Computed values

Formula, System, Method, Remark, Diffusion energy barrier [eV]
additional S atom in a-Ti35Si22N43, "in one cell, at the highest saddle of the easiest endless path, with nearby atoms Ti 2.26, Ti 2.28, Ti 2.33, Ti 2.33, N 2.38, Ti 2.38 Å away, without zero-point energy", RPBE on rescaled r2SCAN geometries, "not checked against measurements; a site's energy may be too low, if the glass itself settled; a most stable site has a host atom moved to another place, and a lower one may have been missed; for H in metallic glasses such barriers are mostly above the measured ones; a learned potential made the glass", 3.48
additional O atom in a-Ti42Si8N50, "in one cell, at the highest saddle of the easiest endless path, with nearby atoms Ti 2.01, Si 2.02, Ti 2.03 Å away, without zero-point energy", PBEsol on rescaled r2SCAN geometries, "not checked against measurements; a most stable site has a host atom moved to another place, and a lower one may have been missed; for H in metallic glasses such barriers are mostly above the measured ones; a learned potential made the glass", 2.51
additional O atom in a-W39Si23N38, "mean of the supercells, without zero-point correction", RPBE on rescaled r2SCAN geometries, "not checked against measurements; a most stable site has a host atom moved to another place, and a lower one may have been missed; a site's energy may be too low, if the glass itself settled; a cell of the glass isn't fully settled; the settled glass's own saddles weren't calculated, which makes the barrier unsure; a lower path may have been missed; for H in metallic glasses such barriers are mostly above the measured ones; a learned potential made the glass", 3.25
additional O atom in a-VN, "begun with parallel moments, in one cell, at the highest saddle of the easiest endless path, with nearby atoms V 1.93, V 1.98, V 2.00 Å away, without zero-point energy", PBEsol, "not checked against measurements; the magnetic state may change with the impurity at a site; the glass itself settled at a site, which makes this unsure; a most stable site has a host atom moved to another place, and a lower one may have been missed; for H in metallic glasses such barriers are mostly above the measured ones; a learned potential made the glass", 2.44